B3LYP-D4/C-PCM with no outer waters predicts that [IrCl3(H2O)3]⁰(aq) (octahedral, singlet) has a shortest bond length from Ir to Cl of 2.344 Å, a longest bond length from Ir to Cl of 2.383 Å, a shortest bond length from Ir to water of 2.077 Å and a longest bond length from Ir to water of 2.128 Å.